Calculations on Sn₂OFBr (Cmme) with LDA yield a computed minimum direct band gap of 1.906 eV. With vdW-DF-cx, we obtain for an ultrathin sheet of aluminium monotelluride (AlTe) (C2/m) (1 layer) a computed minimum direct band gap of 2.037 eV.